Q: What does r2SCAN on HSE06 geometries give for the vacancy-S pair (v_Si–S_Si) in silicon (charge +1, spin 1/2, about Cs symmetry, nucleus: Si with 4 Si at 2.35 to 2.36 Å, 3.83 Å from the atom with the most spin, mean of 2 alike) (remark: the isotropic part lacks core polarization)?
A: The Fermi-contact hyperfine coupling a for silicon-29 is -30.3 MHz and the axial component b of the ²⁹Si hyperfine tensor (A∥ = a + 2b) is -4.87 MHz.